Calculated properties

crystal & space group & case & method & remark & result \\
\hline
AlB2P3 & P3m1 & Si substituting for P (site 4 of 6), 1 in 18 & DFT-PBEsol & - & D(E) averaged from about 0.4 eV below to about 0.4 eV above E$_{F}$ 0.161 states/eV per atom \\
NbW$_{2}$Cu$_{2}$Al$_{4}$ & C2/m & - & DFT (LDA) & - & D(E) averaged from about 0.4 eV below to about 0.4 eV above E$_{F}$ 0.684 states/eV per atom \\
Ir$_{5}$Au & P2/m & - & vdW-DF-C09 & - & D(E) averaged from about 0.4 eV below to about 0.4 eV above E$_{F}$ 1.232 states/eV per atom \\
Ca$_{2}$Ir$_{3}$PdGe$_{4}$ & P$\bar{4}$m2 & O$_\text{i}$ (q = 0) defect, 30-atom simulation cell & DFT-PBEsol & - & D(E) averaged from about 0.4 eV below to about 0.4 eV above E$_{F}$ 0.452 states/eV per atom \\
CuMo7N8 & Aem2 & middle pair & vdW-DF3-opt1 & doubtful: the cells may differ in a second way, such as a distortion that only some of them made, so their differences needn't come from the stated change & D(E) averaged from about 0.4 eV below to about 0.4 eV above E$_{F}$ 0.395 states/eV per atom \\
NiAu$_{7}$ & Fm$\bar{3}$m & - & DFT-r2SCAN & doubtful & D(E) averaged from about 0.4 eV below to about 0.4 eV above E$_{F}$ 0.471 states/eV per atom \\
TaIrSi & Pnma & - & DFT-PBEsol & - & D(E) averaged from about 0.4 eV below to about 0.4 eV above E$_{F}$ 0.315 states/eV per atom \\
Ba$_{8}$Pt$_{3}$S & R$\bar{3}$m & Sr$_\text{Ba}$ defect (next to 2 Pt and 1 S), dopant: Sr, 3.12% & DFT-HSE06 & - & D(E) averaged from about 0.4 eV below to about 0.4 eV above E$_{F}$ 0.604 states/eV per atom \\
NiBiTe & P3m1 & P substituting for Bi, 1 in 9 & DFT-r2SCAN & - & D(E) averaged from about 0.4 eV below to about 0.4 eV above E$_{F}$ 0.420 states/eV per atom \\
Ba$_{2}$CaPt$_{7}$B$_{2}$ & C2/m & Ca$_\text{Pt}$ (q = 0) defect (13-fold site), 36-atom simulation cell & DFT-PBEsol & - & D(E) averaged from about 0.4 eV below to about 0.4 eV above E$_{F}$ 0.300 states/eV per atom \\
Hf$_{4}$ZrC$_{2}$N$_{3}$ & I4mm & V$_\text{Zr}$ (q = 0) defect, 50-atom simulation cell & DFT-PBEsol & - & D(E) averaged from about 0.4 eV below to about 0.4 eV above E$_{F}$ 0.254 states/eV per atom \\
La2Pd4As3Te & P-4m2 & neutral As-on-Pd antisite (site 3 of 3), 30-atom cell & vdW-DF3-opt1 & - & D(E) averaged from about 0.4 eV below to about 0.4 eV above E$_{F}$ 0.460 states/eV per atom \\
Y$_{8}$Ge$_{3}$PS$_{4}$ & R$\bar{3}$m & - & optPBE-vdW & - & D(E) averaged from about 0.4 eV below to about 0.4 eV above E$_{F}$ 0.218 states/eV per atom \\
Ta$_{5}$GaB$_{2}$ & Fmmm & - & vdW-DF-cx & - & D(E) averaged from about 0.4 eV below to about 0.4 eV above E$_{F}$ 0.469 states/eV per atom \\
Sr$_{2}$ZrAlO$_{6}$ & Fm$\bar{3}$m & Zr$_\text{Sr}$ (q = 0) defect, 30-atom simulation cell & DFT-r2SCAN & - & D(E) averaged from about 0.4 eV below to about 0.4 eV above E$_{F}$ 0.391 states/eV per atom \\
Fe$_{10}$O$_{11}$ & P$\bar{1}$ & Co$_\text{Fe}$ defect (site 3 of 5), 1 out of 20 & DFT-HSE06 & not the ground state & D(E) averaged from about 0.4 eV below to about 0.4 eV above E$_{F}$ 0.029 states/eV per atom; spin polarization near E$_{F}$ -100 %; net spin magnetisation per cell 83 μB; maximum local spin moment 4.069 μB \\